First-principles data

RPBE on r2SCAN geometries predicts that vacancy-assisted Pd migration in ruthenium aluminide [Pm-3m] (starting from an Pd_Al–V_Al pair, whose minimum-energy arrangement puts Pd on the Ru sublattice) (remark: the same calculation in r2SCAN missed its lab check; a structure wasn't relaxed in its final electronic state; a lower, disordered structure isn't counted; an upper bound; the vacancy wasn't relaxed in its final electronic state) has a Q at fixed vacancy concentration of 2.54 eV.
optB86b-vdW on r2SCAN geometries predicts that vacancy-assisted Ga migration in dinickel silicide [Pnma] (Ni-substitutional, in a pair with V_Ni, axes chosen so that c > a > b) (remark: the same calculation in r2SCAN missed its lab check) has a Q at fixed vacancy concentration of 0.92 eV.
optB86b-vdW on r2SCAN geometries gives In migration by the vacancy mechanism in TaN [P-62m] (on Ta's site, paired with a vacancy of Ta) (remark: the same calculation in r2SCAN missed its lab check; may not be converged with the cell's size) a Q at fixed vacancy concentration of 4.69 eV.
optB86b-vdW on r2SCAN geometries gives vacancy-assisted Cr migration in molybdenum phosphide [P-6m2] (substitutional on the Mo site, paired with V_Mo) (remark: the same calculation in r2SCAN missed its lab check) a Q at fixed vacancy concentration of 3.91 eV.
PBEsol on r2SCAN geometries gives Pd migration by the vacancy mechanism in NiSi2 [Fm-3m] (on Si's site, paired with a vacancy of Si) (remark: the same calculation in r2SCAN missed its lab check; a lower, disordered structure isn't counted; may not be converged with the cell's size) a Q at fixed vacancy concentration of 1.99 eV.
RPBE on r2SCAN geometries predicts that Be migration by the vacancy mechanism in Mo2C [Pbcn] (on Mo's site, paired with a vacancy of Mo, axes a < c < b) (remark: the same calculation in r2SCAN missed its lab check) has a Q at fixed vacancy concentration of 2.11 eV.
optB86b-vdW on r2SCAN geometries predicts that vacancy-assisted Pt migration in copper dialuminide [I4/mcm] (starting from an Pt_Al–V_Al pair, whose minimum-energy arrangement puts Pt on the Cu sublattice) (remark: the same calculation in r2SCAN missed its lab check) has a Q at fixed vacancy concentration of 0.51 eV.
optB86b-vdW on r2SCAN geometries predicts that Pt migration by the vacancy mechanism in TaB2 [P6/mmm] (on Ta's site, paired with a vacancy of Ta) (remark: the same calculation in r2SCAN missed its lab check) has a Q at fixed vacancy concentration of 4.49 eV.
PBEsol on r2SCAN geometries gives vacancy-assisted Ge migration in titanium carbide [Fm-3m] (substitutional on the C site, paired with V_C) (remark: the same calculation in r2SCAN missed its lab check) a Q at fixed vacancy concentration of 2.49 eV.
RPBE on r2SCAN geometries gives vacancy-assisted La migration in rhodium aluminide [Pm-3m] (substitutional on the Rh site, paired with V_Rh) (remark: the same calculation in r2SCAN missed its lab check; may not be converged with the cell's size; an upper bound) a Q at fixed vacancy concentration of 2.53 eV.
PBEsol on r2SCAN geometries predicts that Au migration by the vacancy mechanism in Ta2AlC [P63/mmc] (on Al's site, paired with a vacancy of Al) (remark: the same calculation in r2SCAN missed its lab check) has a Q at fixed vacancy concentration of 0.75 eV.
optB86b-vdW on r2SCAN geometries gives Au migration by the vacancy mechanism in Ti3SiC2 [P63/mmc] (on Si's site, paired with a vacancy of Si) (remark: the same calculation in r2SCAN missed its lab check) a Q at fixed vacancy concentration of 0.62 eV.
r²SCAN predicts that vacancy-assisted Fe migration in titanium diboride [P6/mmm] (substitutional on the Ti site, paired with V_Ti) (remark: this method missed its lab check; may not be converged with the cell's size) has a Q at fixed vacancy concentration of 5.22 eV.
r²SCAN predicts that vacancy-assisted Ag migration in niobium carbide [Fm-3m] (substitutional on the Nb site, paired with V_Nb) (remark: this method missed its lab check; an upper bound) has a Q at fixed vacancy concentration of 3.44 eV.
optB86b-vdW on r2SCAN geometries predicts that vacancy-assisted Co migration in Ni2Al3 [P-3m1] (substitutional on the Ni site, paired with V_Ni) (remark: the same calculation in r2SCAN missed its lab check) has a Q at fixed vacancy concentration of 2.67 eV.
RPBE on r2SCAN geometries gives vacancy-assisted K migration in tungsten carbide [P-6m2] (substitutional on the W site, paired with V_W) (remark: the same calculation in r2SCAN missed its lab check; may not be converged with the cell's size) a Q at fixed vacancy concentration of 1.81 eV.